Computed values

According to TASK, V_O–2H complex near the interface of a-ZrO2 on a-Al2O3 (at a depth of 0.1 Å in amorphous Al2O3 from interface 1) (remark: one site in one model; a metastable level in HSE06; a nearby site is lower; a lower state of another sort isn't counted; the same calculation in HSE06 missed its lab check) has a +2/+1 trap level above the valence band edge of amorphous ZrO2 of 3.53 eV.

According to TASK, vacant O site near the boundary between non-crystalline ZrO2 and non-crystalline SiO2 (1.3 Å from interface 2 in a-ZrO2, coordinated by 3 Zr) (remark: one site in one model; a metastable level in HSE06; the same calculation in HSE06 missed its lab check) has a +1/0 trap level above the valence band edge of amorphous ZrO2 of 3.23 eV.